First-principles data

According to PBEsol, MgZnCd2Te4 [Pmm2] (2 + 2 superlattice) has a hole mass (harmonic mean over directions) of 0.207 m_e.

According to PBEsol, Ba2TaSnO6 [#225] (1/1 superlattice) has a density of states within about 0.4 eV of the Fermi level of 0.174 states/eV per atom.

According to r²SCAN, HgGeN2 [#156] (remark: doubtful) has a density of states within about 0.4 eV of the Fermi level of 0.126 states/eV per atom.

According to r²SCAN, CsRbCu2S4 [Amm2] (1 + 1 superlattice) has a volume of 33.8 Å³ per atom.

When AgCl (Fm-3m) is measured, the electron mass is 0.43 m_e (polaron mass, cyclotron resonance). At the PBE level, rock-salt silver(I) chloride [#225] shows an electron effective mass of 0.28 electron masses.

According to PBEsol, TaSbNb2C2S2 [#25] (1/1 superlattice) has a volume of 14.8 Å³ per atom.

At the MACE-MPA-0 (machine-learned potential) level, NbTiN2 [#164] shows a volume of 10.4 Å³ per atom.

According to r²SCAN, TiNbTa2Si8 [#21] (2/2 superlattice) has a volume of 14.4 Å³ per atom.

At the r²SCAN level, PdPtNi2Zn4 [Pmmm] (1 + 1 superlattice) shows a volume of 12.8 Å³ per atom.

At the PBE level, MgZnCd2Se4 [#6] (1/1 superlattice) shows a formation energy of -0.78 eV per atom.

At the PBEsol level, a sheet of HgGeSe2 (two layers, turned 180°, Se over a hollow) shows a density of states within about 0.2 eV of the Fermi level of 0.197 states/eV per atom.

At the SevenNet-0 (machine-learned potential) level, BeFeNiSi [F-43m] shows a shear modulus (Hill average) of 43.42 GPa, a Young's modulus (Hill average) of 121.2 GPa, an elastic constant C11 of 225.4 GPa, an elastic constant C12 of 178.9 GPa, an elastic constant C44 of 65.86 GPa and a highest zone-centre vibration of the computed cell of 400.4 cm⁻¹.